Relaxed structures from a DFT study of interstitial C near the interface of nitrided SiO2 on 4H-SiC(11-20)

They can include metastable forms and reference structures, such as a clean host or a free molecule. Learned potentials proposed many of the starting structures, and made any amorphous part.

A periodic cell (C69H4N12O60Si107, charge -2), relaxed in r2SCAN:
252
Lattice="10.6618 0 0 0 10.0772 0 0.2082 1.0451 27.3764" pbc="T T T"
C 2.712 2.137 0.532
Si 2.62 0.185 0.578
Si 0.936 2.885 0.626
Si 8.005 0.399 0.729
Si 4.588 5.288 0.743
Si 9.94 5.389 0.676
Si 0.911 7.846 0.743
Si 6.204 7.809 0.687
C 6.298 9.686 0.683
Si 6.263 2.852 0.782
N 0.866 4.647 0.824
N 4.614 7.045 0.756
N 0.989 9.613 0.816
N 7.85 2.149 0.893
N 6.212 4.605 0.874
N 9.988 7.142 0.859
C 0.034 2.129 2.115
C 8.927 4.667 2.107
C 7.199 7.169 2.123
Si 3.645 7.757 2.077
C 3.608 9.67 2.075
C 8.955 9.699 2.142
Si 0.066 0.24 2.158
Si 5.37 0.258 2.192
C 5.343 2.145 2.233
Si 3.58 2.757 2.188
Si 8.905 2.778 2.173
C 3.585 4.646 2.184
Si 1.823 5.275 2.181
Si 7.154 5.286 2.195
C 1.872 7.158 2.159
Si 8.966 7.795 2.165
C 4.506 7.189 3.564
Si 2.707 0.236 3.677
Si 8.063 0.242 3.736
C 2.687 2.121 3.693
C 8.061 2.15 3.742
Si 0.921 2.76 3.711
C 0.937 4.649 3.723
Si 9.827 5.284 3.719
C 9.85 7.183 3.703
Si 0.955 7.793 3.714
Si 6.294 7.784 3.743
C 0.933 9.688 3.711
C 6.282 9.683 3.716
Si 6.262 2.773 3.768
C 6.279 4.668 3.751
Si 4.484 5.298 3.77
Si 3.587 7.832 5.058
C 1.826 7.174 5.241
C 7.28 7.176 5.24
C 3.588 9.709 5.219
Si 0.068 0.238 5.273
Si 5.388 0.213 5.27
C 0.06 2.133 5.265
C 5.378 2.12 5.282
Si 3.594 2.747 5.265
Si 8.944 2.76 5.287
C 3.589 4.607 5.277
C 8.951 4.644 5.261
Si 1.846 5.269 5.272
Si 7.169 5.302 5.29
Si 8.999 7.793 5.264
C 8.96 9.687 5.267
C 4.725 7.043 6.092
C 2.719 2.115 6.815
C 8.056 2.117 6.824
Si 0.954 2.76 6.812
Si 6.276 2.757 6.819
C 0.948 4.649 6.817
C 6.318 4.62 6.821
Si 4.569 5.336 6.824
Si 9.841 5.279 6.811
C 9.877 7.172 6.815
Si 0.985 7.792 6.815
Si 6.282 7.756 6.813
C 0.95 9.68 6.821
C 6.268 9.666 6.809
Si 2.721 10.3 6.809
Si 8.048 10.297 6.814
C 4.741 7.044 7.596
Si 7.17 5.301 8.347
Si 5.381 10.292 8.343
C 0.063 2.133 8.36
C 5.377 2.123 8.354
Si 3.598 2.755 8.362
Si 8.943 2.756 8.359
C 3.588 4.615 8.361
C 8.953 4.639 8.36
Si 1.848 5.274 8.358
C 1.825 7.176 8.389
C 7.286 7.172 8.372
Si 9.003 7.79 8.365
C 3.583 9.711 8.394
C 8.961 9.685 8.361
Si 0.068 10.315 8.368
Si 3.58 7.835 8.598
C 2.707 2.138 9.935
C 8.041 2.134 9.909
Si 0.936 2.761 9.905
Si 6.259 2.77 9.876
C 0.94 4.645 9.909
C 6.269 4.66 9.894
Si 4.489 5.308 9.872
Si 9.829 5.276 9.896
C 9.861 7.169 9.927
Si 0.955 7.792 9.92
Si 6.283 7.783 9.858
C 0.944 9.685 9.94
C 6.277 9.68 9.883
Si 2.712 10.333 9.932
Si 8.052 10.312 9.889
C 4.505 7.188 10.103
C 5.38 2.148 11.426
Si 1.84 5.269 11.433
Si 7.143 5.294 11.426
C 7.176 7.186 11.436
Si 8.958 7.796 11.431
Si 5.395 10.319 11.409
C 10.699 2.131 11.45
Si 8.915 2.749 11.453
Si 3.591 2.775 11.458
C 8.919 4.642 11.451
C 3.622 4.658 11.452
C 1.852 7.178 11.46
C 3.603 9.707 11.495
C 8.935 9.691 11.451
Si 10.71 10.31 11.476
Si 3.63 7.808 11.56
C 8.013 2.126 13.044
Si 0.884 2.727 13.012
Si 6.244 2.773 12.973
C 0.926 4.628 12.989
C 6.262 4.663 13.024
Si 4.475 5.294 13.008
Si 9.839 5.285 12.954
C 9.883 7.171 12.979
Si 0.987 7.788 12.994
Si 6.316 7.796 12.987
C 6.287 9.694 12.965
Si 2.698 10.346 13.023
Si 8.063 10.297 13.007
C 2.657 2.149 13.058
C 4.553 7.174 13.115
C 0.944 9.679 13.095
N 10.567 2.008 14.338
N 5.221 2.146 14.268
N 3.486 4.627 14.339
N 1.999 7.111 14.283
N 7.32 7.142 14.302
Si 1.875 5.37 14.418
Si 8.932 7.816 14.444
N 9 9.582 14.364
Si 5.336 10.459 14.37
Si 8.981 2.765 14.531
Si 3.637 2.876 14.468
Si 7.238 5.383 14.458
Si 3.574 7.828 14.536
C 3.638 9.696 14.513
C 8.991 4.667 14.551
Si 10.588 10.333 14.557
H 3.139 10.072 15.416
O 6.322 10.112 15.602
O 0.912 5.145 15.746
H 8.404 2.277 15.806
O 6.463 4.936 15.817
O 9.636 7.109 15.769
Si 9.973 5.496 15.91
O 3.153 2.522 16.013
O 4.128 7.351 15.996
O 0.43 9.905 16.09
O 4.161 4.696 17.155
Si 5.746 5.059 17.232
Si 6.404 10.022 17.174
Si 3.345 3.328 17.413
O 9.54 5.047 17.417
Si 4.651 7.606 17.489
O 7.798 9.354 17.585
O 5.172 9.122 17.699
Si 0.535 9.973 17.709
O 6.433 1.417 17.794
O 5.855 6.567 17.793
O 0.408 1.443 18.144
O 1.914 3.589 18.093
O 6.415 4.008 18.26
O 1.958 9.415 18.251
O 4.23 2.508 18.514
O 3.471 7.342 18.565
O 10.093 9.153 18.591
Si 5.837 2.574 18.717
Si 0.965 2.665 19.019
Si 9.886 5.026 18.987
Si 8.535 9.286 19.01
O 0.438 6.063 19.315
Si 2.74 8.535 19.366
O 10.347 3.547 19.462
O 7.892 8.022 19.784
O 8.631 5.489 19.915
O 8.268 10.587 19.953
O 3.897 9.404 20.081
O 6.31 2.341 20.231
O 1.85 2.153 20.269
O 1.771 7.941 20.522
Si 0.657 6.803 20.743
Si 8.432 6.867 20.765
Si 7.21 1.213 20.966
O 9.895 7.413 21.232
Si 4.555 9.807 21.494
O 6.143 10.161 21.458
Si 2.357 1.85 21.758
O 3.758 1.066 21.91
O 1.04 5.719 21.89
O 7.454 6.636 22.017
O 8.066 1.97 22.117
O 1.167 0.991 22.453
O 4.31 8.574 22.507
O 2.632 3.199 22.611
O 9.704 4.108 22.633
O 7.017 4.229 22.916
Si 8.339 3.286 23.034
Si 0.191 5.159 23.159
Si 6.84 5.804 23.284
O 5.3 6.307 23.534
Si 4.935 7.884 23.83
O 10.169 6.366 23.948
O 6.385 8.537 24.041
Si 1.019 10.855 24.054
Si 2.325 3.407 24.192
O 1.221 4.571 24.244
O 10.131 10.741 24.415
O 1.915 9.6 24.479
O 8.589 2.807 24.563
O 7.689 5.993 24.651
O 1.64 2.076 24.795
O 7.563 10.538 24.95
O 8.894 8.272 24.972
O 3.626 3.734 25.063
Si 9.098 6.675 25.103
O 3.984 8.223 25.097
Si 8.891 1.345 25.186
Si 7.443 8.951 25.168
Si 2.837 9.182 25.75
Si 4.047 3.987 26.612
O 9.535 6.136 26.554
O 6.97 8.417 26.598
O 3.373 10.507 26.572
O 1.848 8.382 26.741
O 9.153 1.307 26.764
O 5.599 3.467 26.816
H 0.401 3.616 26.765
O 4.121 5.615 26.799
H 5.964 11.087 27.176

A periodic cell (C69H4N12O60Si107, charge -2), relaxed in r2SCAN:
252
Lattice="10.6618 0 0 0 10.0772 0 0.2082 1.0451 27.3764" pbc="T T T"
C 2.685 2.107 0.536
Si 2.599 0.148 0.591
Si 0.899 2.849 0.591
Si 9.906 5.36 0.645
Si 7.978 0.375 0.722
N 0.835 4.617 0.726
Si 0.888 7.822 0.736
Si 6.16 7.796 0.703
C 6.266 9.668 0.686
Si 6.232 2.828 0.769
Si 4.554 5.262 0.76
N 0.966 9.585 0.811
N 7.817 2.124 0.873
N 6.177 4.583 0.861
N 4.587 7.017 0.872
N 9.962 7.114 0.852
C 10.664 2.097 2.083
C 8.888 4.643 2.073
Si 1.768 5.242 2.102
C 1.835 7.124 2.15
C 7.167 7.149 2.127
C 3.585 9.636 2.106
C 8.928 9.674 2.133
Si 0.043 0.213 2.154
Si 5.34 0.244 2.194
C 5.309 2.126 2.224
Si 3.544 2.726 2.193
Si 8.876 2.755 2.151
C 3.538 4.621 2.18
Si 7.122 5.259 2.177
Si 3.601 7.727 2.187
Si 8.945 7.772 2.161
C 0.89 4.609 3.585
Si 2.687 0.193 3.71
Si 8.042 0.235 3.722
C 2.666 2.096 3.714
C 8.026 2.134 3.718
Si 0.88 2.722 3.685
Si 6.237 2.754 3.75
C 6.217 4.644 3.721
Si 4.441 5.256 3.748
Si 9.777 5.255 3.691
C 4.476 7.158 3.739
C 9.793 7.162 3.713
Si 0.929 7.763 3.72
Si 6.251 7.781 3.717
C 0.914 9.648 3.703
C 6.254 9.675 3.712
Si 1.773 5.21 5.145
C 10.67 2.037 5.204
C 8.837 4.639 5.203
C 1.826 7.115 5.194
C 7.122 7.166 5.246
C 8.914 9.67 5.249
Si 5.373 0.226 5.272
C 5.367 2.123 5.285
Si 3.575 2.739 5.283
Si 8.924 2.756 5.26
C 3.572 4.623 5.289
Si 7.107 5.272 5.253
Si 3.571 7.771 5.28
Si 8.902 7.793 5.257
C 3.594 9.665 5.258
Si 0.054 10.235 5.285
C 0.717 4.403 6.363
Si 0.905 2.665 6.737
C 2.721 2.117 6.833
C 8.053 2.136 6.82
Si 6.276 2.771 6.818
C 6.254 4.658 6.823
Si 4.455 5.286 6.845
Si 9.813 5.271 6.773
C 4.479 7.184 6.84
C 9.734 7.176 6.763
Si 6.266 7.791 6.807
C 0.951 9.621 6.831
C 6.278 9.685 6.81
Si 2.695 10.283 6.823
Si 8.062 10.314 6.806
Si 0.976 7.373 6.899
C 1.046 5.497 7.29
Si 8.963 7.798 8.322
Si 5.416 10.348 8.349
C 0.08 2.136 8.37
C 5.408 2.157 8.366
Si 3.616 2.771 8.375
Si 8.969 2.765 8.354
C 8.965 4.639 8.355
C 3.688 4.651 8.447
Si 7.192 5.281 8.351
C 7.175 7.178 8.353
Si 3.679 7.866 8.419
C 3.655 9.736 8.376
C 8.959 9.691 8.356
Si 0.092 10.296 8.351
C 1.974 7.327 8.576
Si 2.006 5.441 8.688
C 8.081 2.146 9.921
C 2.745 2.152 9.94
Si 0.969 2.771 9.916
Si 6.307 2.779 9.894
C 6.341 4.664 9.93
Si 4.582 5.295 9.943
Si 9.901 5.297 9.866
C 9.884 7.196 9.886
Si 6.334 7.815 9.899
C 6.313 9.707 9.89
Si 2.749 10.338 9.918
Si 8.093 10.332 9.895
C 4.577 7.196 9.954
Si 0.997 7.869 9.975
C 0.963 9.74 9.968
C 1 4.642 10.051
C 5.418 2.167 11.438
Si 7.217 5.305 11.448
C 7.229 7.202 11.439
Si 9.013 7.814 11.425
Si 5.431 10.341 11.413
C 10.736 2.158 11.477
Si 3.628 2.79 11.467
Si 8.96 2.775 11.463
C 3.671 4.681 11.489
C 8.983 4.666 11.459
Si 1.874 5.284 11.532
C 1.884 7.197 11.504
Si 3.666 7.816 11.474
C 3.643 9.715 11.477
C 8.974 9.708 11.456
Si 10.743 10.348 11.494
Si 0.923 2.748 13.039
Si 6.289 2.792 12.986
C 6.313 4.681 13.041
Si 4.528 5.311 13.031
Si 9.889 5.301 12.973
C 9.93 7.19 12.985
Si 1.036 7.812 13.029
Si 6.36 7.816 12.985
C 6.326 9.712 12.965
Si 8.103 10.318 13.009
Si 2.737 10.358 13.017
C 8.054 2.146 13.054
C 2.699 2.166 13.064
C 0.974 4.646 13.073
C 4.595 7.193 13.054
C 0.982 9.702 13.111
N 5.263 2.165 14.278
N 2.05 7.135 14.32
N 7.356 7.16 14.302
N 10.605 2.025 14.362
N 3.539 4.651 14.366
Si 8.969 7.836 14.446
N 9.035 9.6 14.367
Si 5.378 10.478 14.37
Si 9.019 2.784 14.546
Si 3.679 2.895 14.477
Si 1.922 5.396 14.479
Si 7.28 5.401 14.478
Si 3.631 7.846 14.506
C 3.685 9.71 14.502
C 9.032 4.688 14.569
Si 10.622 10.351 14.569
H 3.177 10.073 15.405
O 6.362 10.128 15.601
H 8.434 2.297 15.818
O 6.498 4.963 15.837
O 0.955 5.191 15.809
O 9.666 7.132 15.776
Si 10.006 5.521 15.93
O 4.237 7.358 15.946
O 3.181 2.535 16.017
O 0.451 9.908 16.1
O 4.183 4.705 17.168
Si 5.769 5.071 17.248
Si 6.43 10.036 17.173
Si 3.365 3.337 17.422
O 9.54 5.065 17.424
Si 4.681 7.619 17.465
O 7.821 9.366 17.587
O 5.194 9.136 17.688
Si 0.542 9.987 17.719
O 6.453 1.43 17.796
O 5.869 6.577 17.82
O 0.397 1.459 18.138
O 1.93 3.59 18.098
O 6.433 4.016 18.276
O 1.968 9.451 18.269
O 4.246 2.513 18.521
O 3.461 7.363 18.5
O 10.108 9.16 18.605
Si 5.853 2.58 18.725
Si 0.968 2.672 19.016
Si 9.89 5.033 18.992
Si 8.547 9.289 19.016
O 0.441 6.071 19.315
Si 2.752 8.536 19.35
O 10.355 3.557 19.464
O 7.895 8.021 19.777
O 8.636 5.49 19.924
O 8.269 10.582 19.965
O 3.923 9.379 20.071
O 6.314 2.336 20.24
O 1.843 2.147 20.266
O 1.789 7.931 20.509
Si 0.658 6.811 20.743
Si 8.433 6.872 20.764
Si 7.208 1.205 20.976
O 9.895 7.427 21.228
Si 4.549 9.8 21.492
O 6.138 10.157 21.471
Si 2.341 1.841 21.757
O 3.742 1.058 21.895
O 1.025 5.727 21.894
O 7.443 6.637 22.008
O 8.063 1.961 22.125
O 1.149 0.979 22.446
O 4.282 8.575 22.508
O 2.608 3.188 22.615
O 9.684 4.112 22.639
O 6.998 4.222 22.9
Si 8.322 3.283 23.037
Si 10.83 5.168 23.16
Si 6.814 5.798 23.262
O 5.272 6.298 23.508
Si 4.905 7.871 23.823
O 10.139 6.379 23.939
O 6.354 8.525 24.033
Si 0.989 10.847 24.047
Si 2.29 3.403 24.193
O 1.196 4.575 24.243
O 10.098 10.725 24.399
O 1.895 9.599 24.476
O 8.564 2.796 24.565
O 7.654 5.987 24.632
O 1.599 2.071 24.79
O 8.845 8.268 25
O 7.523 10.529 24.954
O 3.588 3.725 25.068
Si 9.058 6.67 25.091
O 3.958 8.203 25.097
Si 8.86 1.328 25.18
Si 7.391 8.943 25.178
Si 2.808 9.165 25.747
O 9.477 6.112 26.535
Si 4.013 3.97 26.617
O 6.871 8.402 26.593
O 3.359 10.474 26.584
H 0.384 3.545 26.728
O 1.815 8.36 26.726
O 9.126 1.276 26.756
O 5.565 3.448 26.806
O 4.085 5.601 26.811
H 5.93 11.065 27.178

A periodic cell (C69H4N12O60Si107, charge -1, net moment 1 μB), relaxed in r2SCAN:
252
Lattice="10.6618 0 0 0 10.0772 0 0.2082 1.0451 27.3764" pbc="T T T"
C 2.728 2.144 0.533
Si 2.637 0.191 0.571
Si 0.953 2.892 0.622
Si 8.023 0.406 0.717
Si 4.603 5.294 0.739
Si 9.959 5.395 0.667
Si 6.219 7.817 0.667
Si 0.936 7.853 0.743
C 6.314 9.693 0.675
Si 6.277 2.858 0.77
N 0.884 4.653 0.829
N 4.633 7.05 0.774
N 1.008 9.618 0.821
N 7.864 2.156 0.891
N 6.226 4.611 0.871
N 10.013 7.147 0.861
C 0.05 2.136 2.116
C 8.945 4.674 2.106
C 7.222 7.175 2.106
Si 3.663 7.765 2.084
C 3.624 9.677 2.078
C 8.972 9.706 2.139
Si 0.083 0.247 2.155
Si 5.385 0.269 2.178
C 5.357 2.153 2.227
Si 3.593 2.763 2.182
Si 8.921 2.784 2.165
C 3.6 4.654 2.188
Si 1.837 5.281 2.181
Si 7.173 5.29 2.183
C 1.893 7.164 2.169
Si 8.993 7.803 2.155
C 4.532 7.196 3.582
Si 2.722 0.246 3.672
Si 8.079 0.252 3.724
C 2.701 2.131 3.696
C 8.073 2.157 3.737
Si 0.932 2.766 3.709
C 0.953 4.655 3.73
C 6.291 4.673 3.744
Si 9.843 5.287 3.715
C 9.878 7.188 3.704
Si 0.986 7.798 3.721
Si 6.321 7.798 3.692
C 0.95 9.694 3.716
C 6.297 9.693 3.705
Si 6.276 2.778 3.756
Si 4.499 5.299 3.761
Si 3.628 7.853 5.068
C 7.297 7.18 5.193
Si 9.021 7.804 5.247
C 3.607 9.72 5.221
Si 0.078 0.245 5.271
Si 5.399 0.235 5.254
C 0.067 2.138 5.264
C 5.389 2.13 5.276
Si 3.602 2.75 5.267
Si 8.951 2.764 5.281
C 3.607 4.621 5.287
C 8.958 4.649 5.258
Si 1.854 5.272 5.281
Si 7.178 5.293 5.278
C 1.869 7.178 5.263
C 8.968 9.694 5.263
C 4.769 7.063 6.163
Si 6.371 7.784 6.717
C 2.719 2.113 6.815
C 8.061 2.122 6.82
Si 6.282 2.747 6.818
Si 0.952 2.759 6.814
C 0.947 4.65 6.82
C 6.324 4.612 6.817
Si 4.57 5.264 6.846
Si 9.838 5.279 6.811
C 9.865 7.175 6.812
Si 0.984 7.793 6.824
C 0.952 9.68 6.824
C 6.275 9.671 6.799
Si 2.724 10.3 6.809
Si 8.062 10.31 6.81
C 4.589 6.953 7.572
Si 7.152 5.284 8.349
C 7.194 7.175 8.332
Si 5.381 10.294 8.347
C 5.375 2.116 8.351
C 10.717 2.132 8.36
Si 3.587 2.732 8.376
Si 8.937 2.757 8.363
C 3.572 4.583 8.38
C 8.94 4.646 8.359
Si 1.833 5.26 8.371
C 1.795 7.167 8.407
Si 8.962 7.793 8.353
C 3.585 9.704 8.395
C 8.947 9.683 8.359
Si 10.722 10.314 8.372
Si 3.53 7.841 8.633
C 2.693 2.124 9.942
C 8.033 2.132 9.909
Si 0.922 2.754 9.914
Si 6.25 2.762 9.883
C 0.923 4.64 9.915
C 6.255 4.656 9.895
Si 4.471 5.289 9.89
Si 9.81 5.269 9.904
C 9.814 7.164 9.915
Si 0.916 7.787 9.93
Si 6.259 7.786 9.884
C 0.928 9.679 9.942
C 6.266 9.677 9.887
Si 2.7 10.325 9.944
Si 8.043 10.311 9.896
C 4.482 7.183 10.101
C 5.367 2.145 11.427
Si 1.82 5.263 11.444
Si 7.128 5.284 11.436
C 7.155 7.179 11.434
Si 8.936 7.794 11.439
Si 5.381 10.317 11.419
C 10.686 2.126 11.454
Si 8.902 2.743 11.463
Si 3.576 2.767 11.47
C 8.903 4.637 11.455
C 3.604 4.652 11.459
C 1.824 7.173 11.461
C 3.59 9.699 11.5
C 8.92 9.687 11.452
Si 10.697 10.306 11.486
Si 3.606 7.801 11.57
C 7.999 2.122 13.047
Si 0.87 2.721 13.022
Si 6.231 2.768 12.981
C 0.91 4.623 12.995
C 6.246 4.658 13.026
Si 4.459 5.288 13.02
Si 9.823 5.28 12.963
C 9.863 7.167 12.978
Si 0.968 7.784 13.004
Si 6.296 7.792 12.996
C 6.272 9.688 12.968
Si 2.683 10.341 13.034
Si 8.049 10.294 13.016
C 2.644 2.144 13.063
C 4.533 7.169 13.115
C 0.929 9.674 13.098
N 10.552 2.003 14.341
N 5.207 2.14 14.268
N 3.47 4.621 14.342
N 1.983 7.106 14.284
N 7.304 7.136 14.298
Si 1.859 5.365 14.428
N 8.986 9.577 14.364
Si 5.324 10.453 14.382
Si 8.967 2.761 14.541
Si 3.624 2.871 14.481
Si 7.223 5.376 14.466
Si 3.558 7.823 14.546
Si 8.915 7.812 14.451
C 3.625 9.691 14.519
C 8.976 4.663 14.556
Si 10.574 10.328 14.569
H 3.126 10.066 15.423
O 6.318 10.106 15.602
O 0.895 5.14 15.75
H 8.386 2.269 15.811
O 6.444 4.927 15.816
O 9.621 7.104 15.768
Si 9.956 5.491 15.922
O 3.144 2.515 16.02
O 4.122 7.339 15.993
O 0.422 9.896 16.09
O 4.151 4.688 17.155
Si 5.735 5.051 17.239
Si 6.397 10.015 17.178
Si 3.336 3.321 17.425
O 9.522 5.041 17.421
Si 4.643 7.598 17.49
O 7.79 9.346 17.587
O 5.159 9.116 17.688
Si 0.53 9.965 17.715
O 6.421 1.413 17.79
O 5.849 6.561 17.789
O 0.4 1.436 18.14
O 1.902 3.583 18.094
O 1.956 9.41 18.248
O 6.409 4 18.26
O 4.223 2.503 18.522
O 3.46 7.333 18.559
O 10.087 9.141 18.588
Si 5.832 2.567 18.723
Si 0.953 2.658 19.02
Si 9.874 5.017 18.994
Si 8.53 9.278 19.012
O 0.427 6.053 19.313
Si 2.735 8.527 19.365
O 10.333 3.537 19.461
O 7.887 8.015 19.787
O 8.619 5.481 19.92
O 8.268 10.582 19.951
O 3.898 9.388 20.078
O 6.311 2.334 20.233
O 1.841 2.145 20.268
O 1.763 7.935 20.518
Si 0.652 6.795 20.741
Si 8.427 6.861 20.768
Si 7.211 1.206 20.967
O 9.891 7.403 21.235
Si 4.557 9.799 21.489
O 6.145 10.151 21.456
Si 2.361 1.844 21.752
O 3.762 1.062 21.898
O 1.043 5.711 21.886
O 7.453 6.631 22.025
O 8.065 1.961 22.12
O 1.177 0.983 22.454
O 4.309 8.573 22.511
O 2.638 3.192 22.607
O 9.704 4.104 22.628
O 7.018 4.222 22.927
Si 8.341 3.28 23.031
Si 0.194 5.151 23.153
Si 6.843 5.797 23.289
O 5.305 6.304 23.547
Si 4.946 7.884 23.826
O 10.178 6.359 23.948
O 6.398 8.539 24.027
Si 1.032 10.85 24.053
Si 2.329 3.403 24.185
O 1.22 4.559 24.242
O 10.145 10.731 24.419
O 1.927 9.595 24.488
O 8.602 2.804 24.562
O 7.694 5.991 24.659
O 1.657 2.068 24.799
O 8.906 8.269 24.976
O 7.575 10.537 24.96
O 3.627 3.74 25.061
Si 9.106 6.67 25.097
O 4.011 8.23 25.107
Si 8.906 1.343 25.18
Si 7.455 8.948 25.154
Si 2.858 9.184 25.747
Si 4.058 3.994 26.602
O 9.547 6.139 26.556
O 6.97 8.413 26.585
O 3.393 10.51 26.576
O 9.173 1.313 26.762
O 5.61 3.474 26.812
H 0.413 3.623 26.765
O 4.13 5.621 26.804
O 1.882 8.383 26.755
H 5.984 11.095 27.164
